{"formula": "4H-SiC", "sg": "P63mc", "case": "Ti on Si's site next to interstitial H, 4H polytype, charge 0, spin 1/2, on the quasi-cubic site of Si, about Cs symmetry, nucleus: C with 4 Si at 1.89 to 1.91 Å, 5.15 Å from the atom with the most spin", "xc": "r2SCAN on HSE06 geometries", "remark": "this charge is never the stable one; in a test radical the isotropic part was over 25% off the all-electron value", "isotropic ¹³C hyperfine coupling a [MHz]": 12.3, "axial ¹³C hyperfine coupling b (A∥ = a + 2b) [MHz]": 1.23}
{"formula": "diamond (C)", "case": "Co at a substitutional site, charge -1, spin 1, about C3v symmetry, nucleus: C with 3 C at 1.49 to 1.52 Å and 1 Co at 1.76 Å, 1.76 Å from the atom with the most spin, mean of 3 alike", "xc": "hybrid DFT (HSE06)", "isotropic ¹³C hyperfine coupling a [MHz]": 3.03, "axial ¹³C hyperfine coupling b (A∥ = a + 2b) [MHz]": 9.36, "net spin on the atom (in its Voronoi cell) [electrons]": 0.141, "net s spin on the atom (in its PAW sphere) [electrons]": 0.003, "net p spin on the atom (in its PAW sphere) [electrons]": 0.080}